Computed values

## Y3Pt4Ge4 in Immm
DFT (r2SCAN) results
total magnetic moment per atom: 0.0 Bohr magnetons per atom

## hübnerite (MnWO4)
DFT-PBE results
total magnetic moment per atom: 0.0 Bohr magnetons per atom

## Rb5LiO2S in P4/mmm
r2SCAN+rVV10 results
total magnetic moment per atom: 0.0 Bohr magnetons per atom

## LuCo4Au in F-43m
DFT (r2SCAN) results
total magnetic moment per atom: 1.1 Bohr magnetons per atom